Calculated properties

VPd (P4/nmm), (001) surface plane, 5.9 Å thick
functional: HISS
work function: 4.71 eV

Co2NiCu3Al6 (Cm), Zn substituting for Cu (site 2 of 3), 1 in 9
functional: BEEF-vdW
remark: doubtful: it includes the strain energy of another functional's geometry
substitution energy: 0.75 eV

Y6BiP2Te3 (P-1)
functional: r2SCAN meta-GGA
density of states within about 0.4 eV of the Fermi level: 0.322 states/eV per atom

CdInAsS (R3m), (11-20) surface plane, 6.3 Å thick
functional: r2SCAN meta-GGA
ionization potential: 5.59 eV

Cr2Pd5Pt (I4/mmm)
functional: PBEsol+DMFT
remark: not the ground state
largest lasting moment of a d shell in the paramagnet: 3.953 μB
largest instantaneous moment of a d shell: 4.106 μB

V4InC2Sb (P-6m2), (11-20) surface plane, 6.1 Å thick
functional: r2SCAN+SOC
calculated band gap: 0.00 eV

NaMoF6 (Fm-3m), (001) surface plane, 8.4 Å thick
functional: MACE-MPA-0 (machine-learned potential)
surface energy: 0.13 J/m²

SrCo2Ga3 (Cmcm), iron dopant on a cobalt site (FeCo), 1-in-8 replacement
functional: HSE06 hybrid DFT
spin polarisation near the Fermi level: -8.80 %
largest spin moment on one atom: 2.945 μB

Pb4TeSO10 (Cm)
functional: r2SCAN meta-GGA
volume: 16.8 Å³ per atom

YTlSeTe (P-6m2), (11-20) surface plane, 8.4 Å thick
functional: HSE06 hybrid DFT
calculated smallest direct gap: 2.204 eV

L21 Co2FeAl, antimony dopant on an iron site (SbFe), 1-in-8 replacement
functional: r2SCAN meta-GGA
substitution energy: 1.40 eV

face-centered cubic zirconium
functional: DFT-LDA
density of states within about 0.4 eV of the Fermi level: 1.522 states/eV per atom

KCu2BiCl6 (P-1), neutral Cu vacancy, 30-atom cell
functional: DFT (PBEsol)
remark: doubtful: it relaxed to a cell whose proportions differ from the given one's by over 8%
net spin moment of the cell: 1 μB
largest spin moment on one atom: 0.169 μB

In7NP6 (Cm), selenium dopant on a phosphorus site (SeP) (site 3 of 3), 1-in-12 replacement
functional: HSE06 hybrid DFT
calculated gap between filled and empty levels: 0.000 eV

ThPo2Br2 (C2/m)
functional: DFT (PBEsol)
lowest optical phonon at the zone centre (negative if imaginary): 39.96 cm⁻¹

CuP2BiSe6 (R-3), 2D slab, 1-layer-thick film
functional: HSEsol
remark: doubtful
ionization potential: 6.37 eV

La3MnGaS7 (P6_3), neutral hydrogen in an interstitial position (H_i), calculated in a cell of 24 atoms
functional: HSEsol
remark: not the ground state
calculated widest gap near the Fermi level: 1.912 eV
calculated gap between filled and empty levels: 0.100 eV
net spin moment of the cell: 9 μB
largest spin moment on one atom: 4.342 μB

niobium diselenide (P6_3/mmc), germanium dopant on a niobium site (GeNb) (site 1 of 2), 1-in-12 replacement
functional: HSE06+D3(BJ)
remark: doubtful: it includes the strain energy of another functional's geometry
substitution energy: 3.24 eV

Ca2Ge3O8 (C2/m), (110) surface plane, 15.4 Å thick
functional: OFR2
electron affinity: 3.40 eV

ZrPdAg (P4/nmm), vanadium dopant on a zirconium site, 1-in-8 replacement
functional: DFT-LDA
remark: doubtful: it includes the strain energy of another functional's geometry
substitution energy: 1.13 eV

Ir3Co4 (R3m), Ru substituting for Co (site 3 of 4), 25% Ru
functional: DFT-LDA
density of states within about 0.4 eV of the Fermi level: 1.272 states/eV per atom
spin polarisation near the Fermi level: -15.16 %
net spin moment of the cell: 4.12 μB
largest spin moment on one atom: 1.448 μB

La2Mn3RhP4 (P-4m2), copper dopant on a manganese site (CuMn) (site 3 of 3), 1-in-9 replacement
functional: mBEEF
remark: doubtful: it includes the strain energy of another functional's geometry
substitution energy: -2.75 eV

YGaN2 (P3m1), (11-20) surface plane, 3.5 Å thick
functional: vdW-DF
ionization potential: 3.56 eV

Ti2TaSi6 (C222), niobium dopant on a tantalum site (NbTa), 1-in-4 replacement
functional: r2SCAN meta-GGA
density of states within about 0.4 eV of the Fermi level: 0.296 states/eV per atom